amorphous oxide with a metal composition of In:Ga:Zn = 2:2:1, Ga atom (bonded to 5 O; 3.45 Å from the defect) at interstitial H (charge -1; as a hydroxyl; nearest metals Ga at 2.4 Å, In at 2.6 Å, In at 2.6 Å, In at 2.6 Å and In at 2.9 Å) | DFT (r2SCAN) (remark: not checked against measurements; a learned potential made the glass; it may ionize in a larger cell; metals trap two of the electrons, and in HSE06 such forms are almost never as stable as charge +1; without the cell's charged background, about 0.2 eV higher per unit of positive charge; with the core hole its sign may differ) | initial-state Ga 1s core-level binding energy shift relative to the Ga average in the defect-free film: -0.35 eV | initial-state chemical shift of the Ga 1s XPS binding energy from the same atom's defect-free value: -0.25 eV
reduced-density amorphous InGaZnO₄ (ρ = 4.75 g cm⁻³), Ga atom (bonded to 4 O; 3.96 Å from the defect) at an O vacancy (charge +2; the missing O was bonded to 2 In and 1 Ga; nearest metals In at 1.9 Å, In at 2.5 Å, Ga at 2.7 Å, Ga at 3.4 Å and In at 3.8 Å) | DFT (r2SCAN) (remark: not checked against measurements; a learned potential made the glass; without the cell's charged background, about 0.2 eV higher per unit of positive charge; with the core hole its sign may differ) | initial-state Ga 1s core-level binding energy shift relative to the Ga average in the defect-free film: 0.53 eV | initial-state chemical shift of the Ga 1s XPS binding energy from the same atom's defect-free value: 0.33 eV
Ga₂O₃ in the amorphous phase, Ga atom (with a share of the trapped electrons; neighbours O at 1.95, 1.97 and 1.98 Å; nearest metal Ga at 2.46 Å; 2.45 Å from the defect) at an O vacancy holding one H (charge -1; as H on metal; the missing O was bonded to 3 Ga; nearest metals Ga at 1.7 Å, Ga at 1.8 Å, Ga at 2.5 Å, Ga at 3.0 Å and Ga at 3.7 Å) | DFT (r2SCAN) (remark: not checked against measurements; a learned potential made the glass; metals trap two of the electrons, and in HSE06 such forms are almost never as stable as charge +1; without the cell's charged background, about 0.2 eV higher per unit of positive charge; with the core hole its sign may differ) | initial-state Ga 1s core-level binding energy shift relative to the Ga average in the defect-free film: 0.32 eV | initial-state chemical shift of the Ga 1s XPS binding energy from the same atom's defect-free value: -0.07 eV
amorphous ternary oxide containing indium and gallium in a mole ratio of 1 to 5, Ga atom (bonded to 4 O; 2.92 Å from the defect) at an O vacancy holding one H (charge +1; as H on metal; the missing O was bonded to 3 Ga; nearest metals Ga at 2.0 Å, Ga at 2.2 Å, Ga at 2.7 Å, Ga at 3.0 Å and Ga at 3.3 Å) | DFT (r2SCAN) (remark: not checked against measurements; a learned potential made the glass; includes a lasting rearrangement of the glass; without the cell's charged background, about 0.2 eV higher per unit of positive charge; with the core hole its sign may differ) | initial-state Ga 1s core-level binding energy shift relative to the Ga average in the defect-free film: 0.28 eV | initial-state chemical shift of the Ga 1s XPS binding energy from the same atom's defect-free value: 0.35 eV
amorphous ternary oxide containing gallium and zinc in a mole ratio of 1 to 1, Ga atom (bonded to 4 O; 3.44 Å from the defect) at an O vacancy holding one H (charge -1; as H on metal; the missing O was bonded to 2 Ga and 2 Zn; nearest metals Zn at 1.9 Å, Ga at 2.1 Å, Ga at 2.1 Å, Zn at 2.2 Å and Zn at 3.2 Å) | DFT (r2SCAN) (remark: not checked against measurements; a learned potential made the glass; metals trap two of the electrons, and in HSE06 such forms are almost never as stable as charge +1; without the cell's charged background, about 0.2 eV higher per unit of positive charge; with the core hole its sign may differ) | initial-state Ga 1s core-level binding energy shift relative to the Ga average in the defect-free film: 0.57 eV | initial-state chemical shift of the Ga 1s XPS binding energy from the same atom's defect-free value: 0.00 eV
amorphous oxide with a metal composition of In:Ga:Zn = 2:3:1, Ga atom (bonded to 5 O; to 4 O without the defect; 2.64 Å from the defect) at interstitial H (charge -1; as a hydroxyl; nearest metals Ga at 2.4 Å, In at 2.6 Å, Ga at 2.6 Å, In at 3.0 Å and Zn at 3.1 Å) | DFT (r2SCAN) (remark: not checked against measurements; a learned potential made the glass; metals trap two of the electrons, and in HSE06 such forms are almost never as stable as charge +1; without the cell's charged background, about 0.2 eV higher per unit of positive charge; with the core hole its sign may differ) | initial-state Ga 1s core-level binding energy shift relative to the Ga average in the defect-free film: -0.09 eV | initial-state chemical shift of the Ga 1s XPS binding energy from the same atom's defect-free value: 0.05 eV
amorphous oxide with a metal composition of In:Ga:Zn = 4:2:3, Ga atom (bonded to 4 O; 3.45 Å from the defect) at an O vacancy (charge 0; the missing O was bonded to 1 In, 1 Ga and 1 Zn; nearest metals Ga at 1.5 Å, Zn at 1.6 Å, In at 2.1 Å, In at 3.2 Å and In at 3.4 Å) | DFT (r2SCAN) (remark: not checked against measurements; a learned potential made the glass; with the core hole its sign may differ) | initial-state Ga 1s core-level binding energy shift relative to the Ga average in the defect-free film: -0.27 eV | initial-state chemical shift of the Ga 1s XPS binding energy from the same atom's defect-free value: 0.07 eV
amorphous oxide with a metal composition of In:Ga:Zn = 10:1:1, Ga atom (bonded to 4 O; 3.92 Å from the defect) at an O vacancy (charge +2; the missing O was bonded to 3 In; nearest metals In at 2.3 Å, In at 2.5 Å, In at 3.0 Å, In at 3.2 Å and In at 3.5 Å) | DFT (r2SCAN) (remark: not checked against measurements; a learned potential made the glass; without the cell's charged background, about 0.2 eV higher per unit of positive charge; with the core hole its sign may differ) | initial-state Ga 1s core-level binding energy shift relative to the Ga average in the defect-free film: 0.40 eV | initial-state chemical shift of the Ga 1s XPS binding energy from the same atom's defect-free value: 0.09 eV
amorphous oxide with a metal composition of In:Ga:Zn = 1:3:6, Ga atom (bonded to 5 O; 3.55 Å from the defect) at interstitial H (charge +1; as a hydroxyl; nearest metals Zn at 2.5 Å, In at 2.5 Å, Zn at 2.8 Å, In at 2.8 Å and Zn at 2.8 Å) | DFT (r2SCAN) (remark: not checked against measurements; a learned potential made the glass; without the cell's charged background, about 0.2 eV higher per unit of positive charge; with the core hole its sign may differ) | initial-state Ga 1s core-level binding energy shift relative to the Ga average in the defect-free film: -0.47 eV | initial-state chemical shift of the Ga 1s XPS binding energy from the same atom's defect-free value: -0.05 eV
amorphous ternary oxide containing indium and gallium in a mole ratio of 1 to 2, Ga atom (bonded to 5 O; 2.04 Å from the defect) at an O vacancy (charge 0; the missing O was bonded to 1 In and 2 Ga; nearest metals Ga at 1.4 Å, Ga at 2.0 Å, In at 2.1 Å, Ga at 3.4 Å and Ga at 3.4 Å) | DFT (r2SCAN) (remark: not checked against measurements; a learned potential made the glass; with the core hole its sign may differ) | initial-state Ga 1s core-level binding energy shift relative to the Ga average in the defect-free film: 0.40 eV | initial-state chemical shift of the Ga 1s XPS binding energy from the same atom's defect-free value: 0.06 eV
amorphous oxide with a metal composition of In:Ga:Zn = 1:3:2, Ga atom (bonded to 4 O; 3.63 Å from the defect) at an O vacancy (charge 0; the missing O was bonded to 1 In, 1 Ga and 2 Zn; nearest metals Ga at 1.4 Å, Zn at 1.4 Å, In at 2.5 Å, Zn at 2.7 Å and Zn at 3.4 Å) | DFT (r2SCAN) (remark: not checked against measurements; a learned potential made the glass; with the core hole its sign may differ) | initial-state Ga 1s core-level binding energy shift relative to the Ga average in the defect-free film: 0.02 eV | initial-state chemical shift of the Ga 1s XPS binding energy from the same atom's defect-free value: -0.04 eV
amorphous In-Ga-Zn oxide (In:Ga:Zn = 1:2:1), Ga atom (bonded to 4 O; to 5 O without the defect; 2.31 Å from the defect) at an O vacancy holding one H (charge +1; as H on metal; the missing O was bonded to 3 Ga; nearest metals Ga at 1.9 Å, Ga at 2.3 Å, Ga at 2.3 Å, Zn at 2.5 Å and Ga at 3.4 Å) | DFT (r2SCAN) (remark: not checked against measurements; a learned potential made the glass; without the cell's charged background, about 0.2 eV higher per unit of positive charge; with the core hole its sign may differ) | initial-state Ga 1s core-level binding energy shift relative to the Ga average in the defect-free film: -0.06 eV | initial-state chemical shift of the Ga 1s XPS binding energy from the same atom's defect-free value: 0.15 eV
amorphous Ga-Zn oxide (Ga:Zn = 5:1), Ga atom (bonded to 5 O; 2.55 Å from the defect) at interstitial H (charge -1; as a hydroxyl; nearest metals Ga at 2.4 Å, Ga at 2.6 Å, Ga at 2.6 Å, Ga at 2.8 Å and Zn at 2.8 Å) | DFT (r2SCAN) (remark: not checked against measurements; a learned potential made the glass; it may ionize in a larger cell; metals trap two of the electrons, and in HSE06 such forms are almost never as stable as charge +1; includes a lasting rearrangement of the glass; without the cell's charged background, about 0.2 eV higher per unit of positive charge; with the core hole its sign may differ) | initial-state Ga 1s core-level binding energy shift relative to the Ga average in the defect-free film: 0.04 eV | initial-state chemical shift of the Ga 1s XPS binding energy from the same atom's defect-free value: 0.20 eV
amorphous ternary oxide containing gallium and zinc in a mole ratio of 1 to 2, Ga atom (bonded to 4 O; 3.97 Å from the defect) at an O vacancy (charge +2; the missing O was bonded to 4 Zn; nearest metals Zn at 2.2 Å, Zn at 2.6 Å, Zn at 3.0 Å, Ga at 3.1 Å and Zn at 3.2 Å) | DFT (r2SCAN) (remark: not checked against measurements; a learned potential made the glass; without the cell's charged background, about 0.2 eV higher per unit of positive charge; with the core hole its sign may differ) | initial-state Ga 1s core-level binding energy shift relative to the Ga average in the defect-free film: -0.12 eV | initial-state chemical shift of the Ga 1s XPS binding energy from the same atom's defect-free value: 0.16 eV
amorphous ternary oxide containing gallium and zinc in a mole ratio of 2 to 1, Ga atom (bonded to 4 O; 2.83 Å from the defect) at an O vacancy (charge +2; the missing O was bonded to 3 Ga; nearest metals Ga at 2.4 Å, Ga at 2.5 Å, Ga at 2.6 Å, Ga at 2.8 Å and Zn at 3.0 Å) | DFT (r2SCAN) (remark: not checked against measurements; a learned potential made the glass; includes a lasting rearrangement of the glass; without the cell's charged background, about 0.2 eV higher per unit of positive charge; with the core hole its sign may differ) | initial-state Ga 1s core-level binding energy shift relative to the Ga average in the defect-free film: 0.04 eV | initial-state chemical shift of the Ga 1s XPS binding energy from the same atom's defect-free value: 0.05 eV
amorphous oxide with a metal composition of In:Ga:Zn = 1:1:2, Ga atom (neighbours O at 1.83, 1.85, 1.85 and 1.90 Å; nearest metal Ga at 3.02 Å), defect-free, quenched sample 5 | DFT (r2SCAN) (remark: not checked against measurements; a learned potential made the glass) | initial-state Ga 1s core-level binding energy shift relative to the Ga average in the defect-free film: 0.20 eV